First-principles data

According to harmonic transition-state theory on RPBE//rev-vdW-DF2, the reaction Ru(acac)2(CO)2* → Ru(acac)2(CO)* + CO* on Ru(0001) precovered with 3.8 NH per nm² (1.59 nm² cell, acac: acetylacetonate) (remark: any barrier to entering the layer is left out; may be too fast, as any rise to the separated fragments isn't counted) has a log10 of the reaction probability per collision from the gas (300 °C, if the layer doesn't block it) of -20.2. According to harmonic transition-state theory on RPBE//rev-vdW-DF2, the reaction Mo(CH2CHCH2)Cp(CO)2* → Mo(CH2CHCH2)(CO)2* + (Cp)* on Mo(321) precovered with 1.8 CH2CHCH2 per nm² (1.67 nm² surface supercell) (remark: the layer rearranges into a higher form than its reference, and a lower one may exist; the search may have missed a lower arrangement of the layer; may be too fast, as any rise to the separated fragments isn't counted) has a log10 of the reaction probability per collision from the gas (300 °C, if the layer doesn't block it) of -0.8.